Computed values

4H-SiC, defect pair of a magnesium-on-silicon substitution and a boron-on-carbon substitution, Si at the h site, C at the k site, total moment 2 μB for q = +1 and 1 μB for q = 0, metastable geometry for q = +1 by DD-r²SCAN (remark: one charge is never the lowest (negative U); from an extrapolated curve; such barriers missed their lab check, and real ones can be far lower) => classical hole capture barrier at charge 0 from the configuration coordinate diagram 0.01 eV
monoclinic HfO2 (P21/c), W on Hf's site next to a vacancy of O, on the O site with 4 Hf neighbours at a mean 2.20 Å, net spin 2 μB at charge 0 and 3 μB at charge -1, in a metastable form at charge -1 by HISS (remark: such barriers missed their lab check, and real ones can be far lower) => classical electron capture barrier at charge 0 from the configuration coordinate diagram 0.01 eV, Marcus-theory energy barrier to electron capture, initial charge 0 0.01 eV